CsIF in I4/mmm was studied in r2SCAN meta-GGA, where its density equals 4.48 g/cm^3 and its cohesive energy equals 2.87 eV atom⁻¹.

Cu2ZnGa in Pnma was studied in r2SCAN meta-GGA, where its density equals 8.51 g/cm^3, its energy above the lowest-energy combination of other phases equals 21 meV per atom and its electronic DOS g(EF) equals 0.23 per eV per atom.

Within optB86b-vdW, GeCl2 in P21/c is found to have a density of 2.93 g/cm^3.

Y5Pt3 in P63/mcm was studied in r2SCAN meta-GGA, where its density equals 8.94 g/cm^3, its energy above the lowest-energy combination of other phases equals 41 meV per atom, its cohesive energy equals 5.75 eV atom⁻¹ and its electronic DOS g(EF) equals 0.90 per eV per atom.